DFT results

GaK [No. 62], r²SCAN geometry, b < c < a setting
functional: LAK
ballistic-limit conductance per cross-sectional area, current crossing the (111) plane: 0.199 ×10¹⁵ S/m²

amorphous oxide with a metal composition of In:Ga:Zn = 2:1:1, O atom (bonded to 2 In and 1 Ga; 2.14 Å from the defect) at interstitial H (charge -1; as a hydroxyl; nearest metals In at 2.4 Å, In at 2.6 Å, Zn at 2.6 Å, In at 2.6 Å and In at 3.3 Å)
functional: DFT (r2SCAN)
remark: such values missed their lab check; a learned potential made the glass; it may ionize in a larger cell; metals trap two of the electrons, and in HSE06 such forms are almost never as stable as charge +1
¹⁷O C_Q: 4.59 MHz
EFG asymmetry parameter η: 0.16

non-crystalline HfO2 with 6.7 surface OH groups per square nanometer, reaction O-H* + HfCp2Cl2 → O-Hf(C5H5)2Cl* + HCl (HfCp2Cl2 = dichlorobis(cyclopentadienyl)hafnium) at a full inhibitor layer of acetylacetone (enol) (bound by Hacac + OH* → C5H7O2* + H2O; 3.3 per nm²), less one molecule per cell,, A = 1.19 nm² per cell
functional: rev-vdW-DF2//r²SCAN+rVV10
remark: not checked against measurements; a higher saddle may lie on the way; from a constrained structure, not a true saddle; one patch of a glass that a learned potential made; the true top may be higher
transition-state energy referenced to the reactants at infinite separation: 2.75 eV
transition-state energy relative to the adsorbed state: 3.33 eV
transition-state energy difference between the inhibited and uninhibited surfaces (inhibited − uninhibited, each at its best site): 3.09 eV

La2B3Br [P-6m2], r2SCAN structure
functional: LAK
average Fermi velocity: 2.50 ×10⁵ m/s

single Zr atom on unsupported 1H-phase MoS2 monolayer with one substitutional O at an upper-face S site
functional: r²SCAN+rVV10
remark: this method missed its lab check; a lower state that displaces an atom of the sheet isn't counted
maximum binding energy over all sites, relative to the free atom (positive = bound): 4.15 eV
formation energy at the most stable site, referenced to bulk Zr: 1.81 eV
most favourable site energy, adatom on the perfect sheet taken as zero: -1.19 eV

hydrogenated a-SiC containing 42 atom % H (Si40C44H60 supercell), reaction Si-Si + H2 → Si-H + H-Si of one molecule with one Si-Si bond, at one 2.41 Å bond picked as typical, with the attacked Si bonded to 3 C and 1 Si, and the leaving Si to 3 C and 1 Si at angles of 100°, 104° and 118° to the bond, at the transition state
functional: r²SCAN+rVV10
remark: the glass is a bond-switching model; other bonds change too; the highest of 4 saddles; the search may have missed a lower form
net charge on the attacked Si by Bader partitioning: 2.70 e
net Bader charge on the departing Si: 2.10 e
Bader charge of the molecule's attacking hydrogen: -0.68 e
QTAIM charge of the transferred H atom: -0.44 e

amorphous InGaO_x (In/Ga = 1/5), Ga atom (bonded to 4 O at 1.84 to 1.87 Å), no defects, quench #1
functional: DFT (r2SCAN)
remark: such values missed their lab check; a learned potential made the glass
nuclear quadrupole coupling constant C_Q of ⁷¹Ga: -18.5 MHz
EFG asymmetry parameter η: 0.07

CH2CHC* + O* → CHCHC* + OH* on Rh(111)
functional: rev-vdW-DF2
carbon-hydrogen distance in the activated complex (bond being broken): 1.41 Å
hydrogen-oxygen distance in the activated complex (bond being formed): 1.24 Å
rigid-slab imaginary frequency at the first-order saddle point, given as a positive number: 1563 cm-1
net QTAIM charge on the adsorbate in the transition state: -0.96 e
change in forward activation energy on including zero-point energy: -0.15 eV

Cr_W point defect in suspended monolayer 2H-WS2
functional: hybrid DFT (HSE06)
stable charge state at midgap Fermi level: 0.00 e
maximum stable charge state: 0.00 e
minimum stable charge state: -1 e

TaB [Cmcm], axes c < a < b
functional: PBEsol + Boltzmann transport with electron-phonon scattering
remark: the same calculation in r2SCAN missed its lab check
electron-phonon resistivity at 295 K along [100]: 10.8 uOhm cm
electrical resistivity due to phonon scattering at 295 K, current along b: 7.63 uOhm cm
c-axis phonon-limited resistivity at 295 K: 7.29 uOhm cm
phonon-limited resistivity 3/Tr(σ) at 295 K: 8.32 uOhm cm
phonon-limited electron mean free path at 295 K, calculated as ρλ divided by the phonon-limited resistivity: 17.0 nm

clean Ru(0001), reaction Ru(dmpd)2 → C14H21Ru* + H* (by C-H scission; Ru(dmpd)2 = bis(2,4-dimethylpentadienyl)ruthenium) at a full inhibitor layer of acetic acid (bound by AcOH → C2H3O2* + ½ H2; 7.6 per nm²), less one molecule per cell,, A = 1.57 nm² per cell
functional: r²SCAN+rVV10
C–H distance between the reacting atoms in the transition state: 1.82 Å
H–Ru distance between the reacting atoms in the transition state: 1.90 Å
C–Ru distance between the reacting atoms in the transition state: 3.18 Å

O-vacancy defect near the interface of an amorphous ZrO2 film on amorphous SiO2, 1.2 Å into the amorphous ZrO2 from interface 1, total charge 0, reaction: the O vacancy + H2 → 2 H on its cations
functional: RPBE + transition-state theory with a kT/h prefactor
remark: one path at one site in one model; the bonds that change differ from those named; the H2 is bound to the site; may include a change elsewhere in the stack; not checked against measurements
log10(k_rev/s⁻¹) with zero-point energy correction at 125 °C: -6.6
log10(k_rev/s⁻¹) with zero-point energy correction at 400 °C: 1.6

gaseous CoCl(CO)2⁺, quartet, cation of: dicarbonylchlorocobalt
functional: ωB97X-D3(BJ)
internuclear separation R(Co–Cl): 2.071 Å
Co–C distance (center to ligand): 2.084 Å
angle C-Co-C: 116 deg
θ_C-Co-Cl: 117 deg

first intermediate in the aqueous cleavage of the Si-C bond of Si(OH)3-CH2SiH3 (a cluster model of SiC or SiCO) by H3PO4, 3 further explicit waters, etchant at 1 mol/L, dissociative path; at this point: with the bond whole
functional: ωB97M-V/SMD//B3LYP-D4
WBI of the Si–C bond to the leaving group: 0.39
IAO charge on the central Si atom: 1.95 e
IAO charge on the leaving C: -1.04 e

hydrolytic cleavage by H3O⁺(aq) of the Si–N bond in Si(OSiH3)(NH2)2-NHSiH3 (a molecular model of SiO_xN_y), 3 extra explicit H2O, [etchant] = 1 M, associative pathway
functional: ωB97M-V/SMD//B3LYP-D4
remark: this method missed its lab check; probably overstates the barrier, as another protonated group would leave first; ωB97M-V's Si-N barriers are far below those from measured etch rates
gas-phase electronic contribution to the activation free energy at 25 °C: 70.0 kJ/mol
continuum solvation contribution to the Gibbs energy of activation at 25 °C: -17.7 kJ/mol
ZPE contribution to ΔG‡ at 25 °C: -9.9 kJ/mol
thermal enthalpy contribution to the Gibbs free energy of activation at 25 °C: -7.0 kJ/mol
−TΔS contribution to ΔG‡ at 25 °C: 14.8 kJ/mol

the gas-phase ion-pair formation e⁻ + ZrCl3(NSi2H6) → ZrCl3⁻ + NSi2H6⁺ (rearranged) + e⁻
functional: B2GP-PLYP-D3(BJ)//ωB97X-D3(BJ)
remark: not checked against measurements; a ground state's spin is unsure; spin-contaminated
Eth (thermochemical, 0 K): 9.26 eV